Computed values

1. monoclinic Zr₄NiSi₄ [C2/m]: r2SCAN color coordinate L* 75, CIELAB a* (+ red, − green) 0.00, b* (CIELAB color) 2, chroma C* 2
2. Y3TiBi5 [P63/mcm]: r²SCAN+rVV10 color coordinate L* 78, CIELAB a* (+ red, − green) 1, b* (CIELAB color) 2, chroma C* 2
3. orthorhombic Rh₅Zn₆Ga [Immm]: r2SCAN color coordinate L* 81, CIELAB a* (+ red, − green) 0.00, b* (CIELAB color) 6, chroma C* 6
4. SrAu6Si2 [P4/mmm]: r2SCAN color coordinate L* 81, CIELAB a* (+ red, − green) -1, b* (CIELAB color) 3, chroma C* 4
5. hexagonal Hf₂Cr₃Ir [P6₃/mmc]: r2SCAN color coordinate L* 80, CIELAB a* (+ red, − green) 0.00, b* (CIELAB color) 0.00, chroma C* 1
6. orthorhombic Au₃Sb [Pnma]: r2SCAN color coordinate L* 87, CIELAB a* (+ red, − green) 1, b* (CIELAB color) 4, chroma C* 4
7. monoclinic Sr₂Mg₂Pt [C2/c]: r2SCAN color coordinate L* 81, CIELAB a* (+ red, − green) 1, b* (CIELAB color) 8, chroma C* 8
8. tetragonal MgZr₃Zn₄ [I4/mmm]: r2SCAN color coordinate L* 78, CIELAB a* (+ red, − green) -1, b* (CIELAB color) 1, chroma C* 2
9. cubic Sr₂Ru₂O₇ [Fd3̄m]: r2SCAN color coordinate L* 64, CIELAB a* (+ red, − green) 4, b* (CIELAB color) 6, chroma C* 7
10. hexagonal Hf₅Si₃ [P6₃/mcm]: r2SCAN color coordinate L* 77, CIELAB a* (+ red, − green) 0.00, b* (CIELAB color) 2, chroma C* 2
11. hexagonal ordered Hf₀.₅Zr₀.₅Pd₂In [P6̄m2]: r2SCAN color coordinate L* 73, CIELAB a* (+ red, − green) -7, b* (CIELAB color) -4, chroma C* 8
12. SrLaSi3 [Cmcm]: r2SCAN color coordinate L* 69, CIELAB a* (+ red, − green) 4, b* (CIELAB color) 2, chroma C* 4
13. hexagonal YCu₃Au₂ [P6/mmm]: r2SCAN color coordinate L* 80, CIELAB a* (+ red, − green) 0.00, b* (CIELAB color) 9, chroma C* 9
14. tetragonal Mn₃Al [I4/mmm]: r2SCAN color coordinate L* 77, CIELAB a* (+ red, − green) 1, b* (CIELAB color) 2, chroma C* 2
15. MnCrS4 [C2/m]: r²SCAN+rVV10 color coordinate L* 65, CIELAB a* (+ red, − green) 2, b* (CIELAB color) -4, chroma C* 4
16. tetragonal LaPt₂CuZn [I4̄m2]: r2SCAN color coordinate L* 74, CIELAB a* (+ red, − green) 2, b* (CIELAB color) -2, chroma C* 3